Calculated properties

Task: estimate the rev-vdW-DF2 result for the COS adsorption complex on clean Ru(0001) (molecular adsorbate, areal density 0.99 nm⁻²) (remark: the same calculation in r2SCAN+rVV10 missed its lab check; at best metastable, as a reacted form is lower in r2SCAN+rVV10).
Answer: electronic adsorption energy ΔE_ads, exothermic negative -0.66 eV

Task: estimate the rev-vdW-DF2 result for SiCl2OC(CH3)(CHC(CH3)(O)) adsorbed on Si-terminated CoSi2(111).
Answer: nearest-neighbour O_ads–Si_surf distance 1.73 Å, nearest-neighbour C_ads–Co_surf distance 2.28 Å, nearest-neighbour C_ads–Si_surf distance 1.94 Å, nearest-neighbour Si_ads–Co_surf distance 2.23 Å, shortest Si-Si bond length at the adsorbate/surface interface 2.83 Å and nearest-neighbour Cl_ads–Si_surf distance 2.54 Å

Task: estimate the r2SCAN+rVV10//rev-vdW-DF2 result for the step in which adsorbed TiNI3 and adsorbed H react to give adsorbed TiNI2 and adsorbed HI on N/Ti-terminated TiN(100) (remark: the same calculation in rev-vdW-DF2 missed its lab check).
Answer: transition-state energy relative to the separately adsorbed reactants 1.76 eV

Q: What does r²SCAN give for CsCl-type RhAl(110) with one adsorbed Ta atom per cell (100 Å² surface cell)?
A: The mean Al-Ta bond length between added atoms and substrate is 2.79 Å and the mean Rh-Ta bond length between added atoms and substrate is 2.34 Å.

Q: What does ωB97X-D3(BJ) give for gaseous ZnMe2(NCMe) (name: (acetonitrile)dimethylzinc)?
A: The zero-point energy correction is 3.187 eV.

Q: What does ωB97M-V//r2SCAN+rVV10 give for atomic O on NH2/NH-covered β-Si3N4(0001) (6.0 and 6.0 per square nanometre, respectively) (coverage 0.67 per nm², reacted: NOH2 (with NH2 from the surface, on Si)) (remark: not checked against measurements; other products may be lower)?
A: The adsorption energy of the reacted state relative to the gas-phase molecule (negative if exothermic) is -3.08 eV.

Task: estimate the r²SCAN result for a pair made of a substitutional C dopant and a substitutional As dopant in c-Si (net spin moment: 1 μB for charge 0, 0 μB for charge -1) (remark: the pair isn't bound at some charges; this method missed its lab check).
Answer: charge-state transition level (1-/0) referenced to the VBM 0.65 eV and charge-state transition level (1-/0) under the CBM 0.12 eV

Task: estimate the harmonic transition-state theory on r2SCAN+rVV10//rev-vdW-DF2 result for SiCl4_ads → SiCl3_ads + Cl_ads on silicon-terminated TiSi2(111) with the C54 structure (remark: the same calculation in rev-vdW-DF2 missed its lab check on barriers).
Answer: decadic logarithm of the forward rate coefficient in s⁻¹ at 200 °C 4.6, decadic logarithm of the forward rate coefficient in s⁻¹ at 300 °C 5.9, decadic logarithm of the forward rate coefficient in s⁻¹ at 400 °C 6.9, log10 k_b (s⁻¹ per site, unit coverages) at 300 °C 0.5 and log10 of the reaction probability per gas-surface collision at 300 °C -6.7

Q: What does r2SCAN + Boltzmann transport with a constant mean free path give for B4La2Ni5 (space group C2/m, no. 12) (r2SCAN-optimized geometry with lattice parameters b < c < a) (remark: this method missed its lab check; the bands' parts of the mean Hall coefficient nearly cancel, so unequal scattering could change even its sign; so anisotropic that a polycrystal's value can lie far from the mean)?
A: The ordinary R_H at 295 K (low-field limit, directional average, negative if electron-like) is -0.257 ×10⁻¹⁰ m³/C.

Q: What does HISS give for an interstitial N2 molecule in amorphous In-Ga-Zn oxide (In:Ga:Zn = 1:1:2) (at a site beside a void where it rests at charge 0 as an N2 molecule, with N bonded to no metal, and N bonded to Zn at 2.49 Å, Fermi level at the conduction band minimum, against N2 gas) (remark: a learned potential made the glass; not checked against measurements; without dispersion; one site in one model)?
A: The defect formation energy E^f[X^q] for q = 0 is 1.99 eV.

Task: estimate the HSE06 ΔSCF on r2SCAN+rVV10 geometries result for a Si atom (in C4H12NSi; bonded to 2 H and N, and to O of the surface) of the adsorbed product of the step O-H* + SiH2(NEt2)2 → O-SiH2(NEt2)* + HNEt2 on non-crystalline SiO2 carrying 4.1 OH per nm² of surface (adsorbed at a surface density of 0.69 × 10¹⁴ per cm²) (remark: not checked against measurements; one small patch, and a learned potential made the glass; the surface is metastable, as it has a lower form; the product may have lower forms).
Answer: core-level Si 2p3/2 binding-energy shift (relative to Si bonded to 2 H and 2 N in gaseous SiH2(NEt2)2) 1.31 eV

Q: What does rev-vdW-DF2//PBE0-D3(BJ) give for the gas-phase reaction Al(CH3CH(CH2)CH3)2(acac) → AlH(CH3CH(CH2)CH3)(acac) + CH3C(CH2)CH3 (acac: acetylacetonate) (remark: the same calculation in ωB97M-V missed its lab check on main-group barriers)?
A: The enthalpy of activation at 298 K for a single step is 175.4 kJ/mol.

Q: What does CCSD(T)//PBE0-D3(BJ) give for the gas-phase reaction Fe(C4H6)(CO)3 → Fe(C4H6)(CO)2 + CO (C4H6: butadiene) (remark: a ground state's spin is unsure; a large T1 diagnostic)?
A: The enthalpy of bond dissociation at 298 K is 202.8 kJ/mol.

Q: What does LAK with a full core hole on r2SCAN geometries give for an O atom (neighbours Ga at 1.80 Å (which has 4 O), In at 2.06 Å (4 O), Zn at 2.06 Å (5 O); 3.22 Å from the defect) at an O vacancy (charge 0; the missing O was bonded to 3 In and 1 Ga; nearest metals Ga at 1.6 Å, In at 1.8 Å, In at 2.4 Å, In at 2.7 Å and In at 3.4 Å) in amorphous In-Ga-Zn oxide (In:Ga:Zn = 3:1:1) (remark: such values missed their lab check; a learned potential made the glass)?
A: The shift in the O K-edge absorption threshold with respect to the same atom without the defect is -0.03 eV and the change in oxygen K-edge X-ray absorption centroid energy from that of the same atom without the defect is 0.00 eV.

Q: What does HSE give for interstitial W in alpha-TeO2 (space group P41212) (remark: this charge state isn't settled)?
A: The nearest-neighbour W–O distance, charge state +5 is 1.77 Å, the nearest-neighbour W–O distance, charge state +4 is 1.75 Å, the nearest-neighbour W–O distance, charge state +3 is 1.79 Å and the nearest-neighbour W–O distance, charge state 0 is 1.80 Å.

Task: estimate the CCSD(T)//ωB97X-D3(BJ) result for the gas-phase dissociative ionization e⁻ + NiPr → iPr + N⁺ + 2 e⁻ (parent molecule: isopropylnitrene) (remark: not checked against measurements).
Answer: thermochemical threshold E_th(0 K) 17.48 eV

Task: estimate the HSE06 on r2SCAN geometries result for a single Al interstitial in densified amorphous SiO2 (total charge +2, E_F halfway between the band edges, sample mean over cells with the metal at each cell's lowest-energy site) (remark: not checked against measurements; the glass is a bond-switching model).
Answer: E_sol (ref. free Al atom) -1.41 eV

Q: What does PBEsol + Landauer transport give for the fcc Cu(111)/Cl/fcc Cu(111) junction with 12 Cl atoms per nm² (sequence from the lowest layer up, close-packed rows parallel, top and bottom leads aligned) (remark: the same calculation in r2SCAN missed its lab check on sharp joins of pure metals; an idealized interface; tunneling, so only an order of magnitude)?
A: The resistance–area product (RA) is 129 fΩ m², the mean probability of electron backscattering at the interface is 99.3 % and the Landauer conductance divided by cross-sectional area is 0.007696 ×10¹⁵ S/m².

Task: estimate the ωB97X-D3(BJ) result for the gas-phase silylation Ir(C2H4)2Cp + SiH4 → Ir(C2H4)2(SiH3) + CpH.
Answer: length of the first reactant's iridium–carbon bond undergoing reaction 2.19 Å, Mayer bond order of the reacting Ir-C bond in the first reactant 1.98, Hirshfeld charge of Ir in the first reactant 0.20 e, length of the reacting H–Si bond in the second reactant 1.48 Å and Mayer bond order (MBO) of the reactive H–Si bond in the second reactant 0.96

Q: What does scalar-relativistic PBE0 give for the Ne–La pair (neutral atoms, isolated) (lowest electronic state found, relative to the separated-atom limit) (remark: not checked against measurements)?
A: The two-body interaction energy at 1.8 Å separation is 4.310 eV, the two-body interaction energy at 2 Å separation is 2.058 eV, the two-body interaction energy at 2.2 Å separation is 0.931 eV, the two-body interaction energy at 2.4 Å separation is 0.441 eV, the two-body interaction energy at 2.6 Å separation is 0.232 eV and the two-body interaction energy at 2.8 Å separation is 0.137 eV.

Task: estimate the r²SCAN result for an In atom (bonded to 5 O and 1 H; to 5 O without the defect; 1.92 Å from the defect) at interstitial H (charge -1; as H on metal; nearest metals In at 1.9 Å, In at 1.9 Å, Ga at 3.2 Å, Ga at 3.2 Å and Zn at 3.3 Å) in underdense amorphous InGaZnO4 of density 4.75 g/cm³ (remark: such values missed their lab check, which had only other elements; a learned potential made the glass; usually not the lowest form at this charge; includes a lasting rearrangement of the glass).
Answer: ¹¹⁵In quadrupole coupling C_Q (eQV_zz/h) -152 MHz and electric field gradient asymmetry parameter 0.45

Task: estimate the r2SCAN+rVV10 on rescaled r2SCAN geometries result for O trapped at a vacancy in Au (space group Fm-3m) (vacancies in equilibrium, under 1 bar of O2, if no compound forms) (remark: not checked against measurements).
Answer: log₁₀ solubility of O (O/host atomic ratio) at 100 °C -20.4, log₁₀ solubility of O (O/host atomic ratio) at 400 °C -12.8 and log₁₀ solubility of O (O/host atomic ratio) at 800 °C -9.2

Task: estimate the r²SCAN result for an O atom (bonded to 1 In, 1 Ga and 1 Zn at 1.83 to 2.08 Å) (the higher in coupling of 2 such) in a-In–Ga–Zn–O with cation ratio In:Ga:Zn = 2:1:1 (pristine structure from quench run 5) (remark: such values missed their lab check; a learned potential made the glass).
Answer: ¹⁷O C_Q 5.35 MHz and electric field gradient asymmetry parameter 0.54

Q: What does r²SCAN give for interstitial Fe in monoclinic ZrO2 (space group P21/c) (remark: this charge state isn't settled)?
A: The nearest-neighbour Fe–O distance, charge state +2 is 1.87 Å.

Task: estimate the GGA-PBEsol result for yttrium and cerium co-doped monoclinic Hf0.5Zr0.5O2 (P21/c) on 6.25% and 3.12% of cation sites respectively, with 1.56% of O sites vacant for charge compensation (unstressed, disorder represented by a single Zr15Hf14Y2CeO63 quasirandom cell).
Answer: mean static relative permittivity at constant strain 19.6, smallest principal component of the clamped static dielectric tensor 16.7, intermediate principal value of the clamped static dielectric tensor 20.0 and largest principal static relative permittivity ε^S 22.0

Task: estimate the r2SCAN with half a core hole result for an O atom (neighbours In at 2.08 Å (which has 5 O), Ga at 2.11 Å (5 O), In at 2.18 Å (5 O), In at 2.25 Å (6 O)) in a-In–Ga–Zn–O with cation ratio In:Ga:Zn = 2:1:2 (pristine, quenched model 3, 1 eV broadening, energies calibrated against the measured ZnO peak) (remark: not checked against measurements; a learned potential made the glass).
Answer: O K-edge XAS peak cross-section (1st of 2 peaks) 0.91 Mb and X-ray absorption cross-section σ at the 2nd of 2 O K-edge peaks 1.27 Mb

Q: What does rev-vdW-DF2//r2SCAN+rVV10 give for the reaction O-[C3H7Cl2Si]* + MoO2Cl2 → O-MoOCl2(O[C3H7Cl2Si])* at a full inhibitor layer of trichloro(propyl)silane (bound by Si(nPr)Cl3 + H* → SiC3H7Cl2* + HCl; 2.7 per nm²), less one molecule per cell, on non-crystalline Al2O3 with 7.2 surface OH groups per square nanometer (lateral cell area: 1.11 nm²) (remark: not checked against measurements; one patch of a glass that a learned potential made; the slab has a lower form)?
A: The ΔE, separated reactants → adsorbed products is -0.70 eV.

Task: estimate the r²SCAN result for a K dopant on a Zn site in wurtzite OZn (space group P63mc, no. 186) (charge -1, atom: Zn with 4 O at 1.98 to 2.04 Å, 5.0 Å from the defect).
Answer: ground-state q_Bader(Zn) 1.30 e and defect-induced change in the Bader charge on zinc 0.03 e

Task: estimate the LAK on r2SCAN geometries result for In2O3 (Ia-3) at a substitutional Sn doping level of 1.9×10²¹/cm³ (6.25% of In positions) (neutral dopant in a periodic supercell, site coordinated by 6 O, undoped r2SCAN lattice parameters, site symmetry -3, without SOC) (remark: not checked against measurements; another form is close in energy, and other methods may prefer it).
Answer: free-electron count per dopant 1

Task: estimate the rev-vdW-DF2 result for an adatom of C on free-standing monolayer 2H-WSe2.
Answer: ground-state charge for electron chemical potential at midgap 0.00 e

Task: estimate the LAK on r2SCAN geometries result for an In atom (bonded to 5 O at 2.10 to 2.31 Å) in a-In–Ga–Zn–O with cation ratio In:Ga:Zn = 1:1:4 (pristine structure from quench run 3) (remark: such values missed their lab check, which had only other elements; a learned potential made the glass).
Answer: ¹¹⁵In quadrupole coupling C_Q (eQV_zz/h) -122 MHz

Q: What does PBE0-D3(BJ)//ωB97X-D3(BJ) give for gaseous GaMe2(OH) (name: hydroxodimethylgallium) (remark: not checked against measurements; the ion is at best metastable)?
A: The adiabatic electron affinity is -0.05 eV and the E(neutral) − E(anion) at the anion's equilibrium geometry is 0.80 eV.